At the RPBE ΔSCF on r2SCAN+rVV10 geometries level, a C atom (in C8H13Pt; bonded to 3 H and Pt) of the adsorbed product of the step Pt(MeCp)Me3 → Pt(MeCp)Me2* + Me* on bare Mo(110) surface (surface coverage 0.89 nm⁻²) (remark: not checked against measurements; the product may have lower forms; a charge-transfer final state, so the main line may lie higher) shows a C 1s binding energy plus the adsorbate-free surface's work function, minus the 1s binding energy of C bonded to 3 H and Pt in gas-phase Pt(MeCp)Me3 of -1.34 eV.
According to PBEsol + non-self-consistent spin-orbit coupling on rescaled r2SCAN geometries, an isolated [111] nanowire with a diameter of 0.56 nm, made of Au (space group Fm-3m) (temperature 300 K, axial current flow, 10 atoms in the 1D unit cell) (remark: not checked against measurements; partly reconstructed from the ideal cut) has a ballistic conductance at E − EF = -0.2 eV of 2.93 G₀, a ballistic conductance at E − EF = -0.1 eV of 3.00 G₀, a ballistic conductance at E − EF = +0.1 eV of 2.97 G₀ and a ballistic conductance at E − EF = +0.2 eV of 2.62 G₀.